{"compound": "melt-quenched amorphous InGaZnO₄ (quench rate 270 K/ps)", "system": "In atom (neighbours O at 2.16, 2.17, 2.19 and 2.28 Å; H at 1.76 Å; nearest metal Zn at 3.07 Å; 1.76 Å from the defect) at interstitial H (charge -1; as H on metal; nearest metals In at 1.8 Å, Zn at 2.1 Å, In at 2.8 Å, Ga at 3.1 Å and Zn at 3.3 Å)", "method": "HSE06 on r²SCAN geometries", "remark": "such values missed their lab check, which had only other elements; a learned potential made the glass; usually not the lowest form at this charge; includes a lasting rearrangement of the glass", "indium-115 quadrupolar coupling C_Q [MHz]": -370, "asymmetry parameter of the nuclear quadrupole interaction": 0.69}